{"formula": "Ir3Si4", "sg": "Pnma", "case": "(001) surface, ending in Si over Ir (out of IrSi), half a plane of Ir, Si, Si, Si (out of IrSi), Ir and Si", "xc": "r2SCAN", "work function [eV]": 4.6}
{"formula": "VMo2S4", "sg": "C2/m", "case": "(100) surface, ending in S over Mo", "xc": "r2SCAN", "work function [eV]": 4.8}
{"formula": "La3TiBi5", "sg": "P63/mcm", "case": "(10-10) surface, ending in La over Bi", "xc": "r²SCAN+rVV10", "work function [eV]": 3.3}
{"formula": "Ga10PdLa2", "sg": "I4/mmm", "case": "(001) surface plane, terminated by Ga over 2 Ga and Ga", "xc": "r2SCAN", "work function [eV]": 4.2}
{"formula": "Al2Au2Sr", "sg": "P4/nmm", "case": "(001) surface plane, terminated by Sr over Au", "xc": "r2SCAN", "work function [eV]": 2.1}
{"formula": "rock-salt ScAs", "sg": "Fm-3m", "case": "(100) surface, ending in ScAs over ScAs", "xc": "r2SCAN", "work function [eV]": 4.3}
{"formula": "Ag16Ca6N", "sg": "Im-3m", "case": "(211) surface plane, terminated by 2 Ag over Ca2Ag2", "xc": "r2SCAN", "work function [eV]": 3.4}
{"formula": "ScGeO", "sg": "P4/nmm", "case": "(001) surface plane, terminated by half a plane of Ge over Sc", "xc": "r2SCAN", "work function [eV]": 5.0}
{"formula": "Sn2Y", "sg": "Cmcm", "case": "(010) surface plane, terminated by 2 Sn over Y", "xc": "r2SCAN", "work function [eV]": 4.7}
{"formula": "Pt5Co3", "sg": "Cmmm", "case": "(110) surface plane, terminated by half a plane of CoPt over CoPt and CoPt", "xc": "r2SCAN", "work function [eV]": 4.8}
{"formula": "YScZnGa", "sg": "F-43m", "case": "(111) surface, ending in Zn over Sc", "xc": "r2SCAN", "work function [eV]": 4.0}
{"formula": "WHoB4", "sg": "Pbam", "case": "(100) surface plane, terminated by B (out of HoWB) over B, HoW (out of HoWB) and B", "xc": "r2SCAN", "work function [eV]": 4.3}